Computed values

Compound  Space group  System  Theory  Remark  Result
zinc-blende SiGe  F-43m  -  AFQMC  -  bulk modulus B 94 GPa
BaBiO2Br  I4mm, no. 107  at the lattice parameters of BaBiO2I  B3PW91  -  computed VBM–CBM gap 3.2 eV
barium strontium manganese oxide Ba2SrMn2O8  R-3m, no. 166  -  PBEsol  doubtful  directional harmonic mean hole mass ⟨1/mh*⟩⁻¹ 5.002 m₀
barium iron niobium oxide Ba3FeNb2O9  P-3m1, no. 164  -  LDA  doubtful: it includes the strain energy of another functional's geometry  formation energy from the elements -3.1 eV/atom
CdAt2  R-3m, no. 166  P = 1.5 GPa  rVV10  -  V/N 37 Å3/atom
chalcopyrite LiInSe2  -  -  PBEsol  -  V/N 26 Å3/atom
B2 ScAl  Pm-3m  -  r2SCAN+rVV10  -  V/N 19 Å3/atom
MgZnSn2As4  I-4  -  r2SCAN+SOC  -  formation energy from the elements -0.3 eV/atom
ordered Ga0.25Al0.5In0.25P0.25As0.75  Pm, no. 6  -  MS2  -  mixing energy relative to GaAl3PAs3 and GaIn3PAs3 in the Pmm2 structure 6.533 meV/atom
Ag3Cu  I4/mmm  -  HSE06  without LO-TO splitting  ω_max(Γ) 170 cm^-1
zirconium titanium tantalum nitride ZrTi2TaN4  P2/m, no. 10  -  HSE06  doubtful: it includes the strain energy of another functional's geometry  formation energy from the elements -1.6 eV/atom
ordered CdS0.75Se0.25  I4/mmm, no. 139  -  LDA  -  electronic DOS in a window of about ±0.2 eV centered on the Fermi energy 0.223 states/eV per atom
Ba2C2Te  C2/m, no. 12  -  r2SCAN  -  minimum optical phonon frequency ω_min at the Γ point (imaginary modes negative) 68.15 cm^-1
beryllium magnesium selenide BeMgSe2  I-42d, no. 122  -  mBJ  -  computed VBM–CBM gap 3.9 eV
ordered Ta2Ga0.5Al0.5C  P-6m2, no. 187  -  PET-OMat-S (machine-learned potential)  -  bulk modulus B 187 GPa
silver copper fluoride AgCuF6  P312, no. 149  +2.4% shear, axes [11-20] and [1-100]  LDA+U  doubtful: a missing or small moment may come from starting with too little spin, or none  largest single-site spin moment (m_max) 0.000 μB; energy difference ΔE with respect to the unstrained lattice 0.425 meV/atom; shearing stress 0.506 GPa